DFT results

- amorphous InGaZnO₄ with a low mass density of 4.75 g cm⁻³, H atom (neighbours Ga at 1.57 Å (which has 3 O); nearest O at 2.73 and 2.86 Å) at an O vacancy holding one H (charge +1; as H on metal; the missing O was bonded to 2 In and 1 Ga; nearest metals Ga at 1.7 Å, In at 2.1 Å, Zn at 3.3 Å, In at 3.4 Å and In at 3.6 Å): DFT-r2SCAN (remark: such values missed their lab check, which had only other elements; a learned potential made the glass; includes a lasting rearrangement of the glass) quadrupole coupling C_Q of ²H 0.070 MHz, field-gradient asymmetry η 0.06